DFT results

Task: estimate the optPBE-vdW result for triclinic Cd₄At₇Cl (P1) (remark: doubtful: it includes the strain energy of another functional's geometry).
Answer: ΔH_mix relative to CdAt₂ (I4̄2d) and CdCl₂ (I4̄2d) 5.73 meV atom⁻¹